| Crystal | Space group | System | Method | Remark | Result |
|---|---|---|---|---|---|
| SrC2N2Te2 | C2/c, #15 | - | optB88-vdW | - | electron effective mass 1.05 m_0 |
| AgAlSi2N4 | I-4, #82 | - | HSE06@PBE | - | calculated minimum direct energy gap 3.905 eV |
| zinc-blende Si0.5Ge0.5 | - | - | DFT (PBE) | - | V/N 21.9 A^3/atom |
| L10 FePt | - | +1.6% biaxial strain parallel to (001) | WC | doubtful | E_strained − E_unstrained 7.211 meV/atom |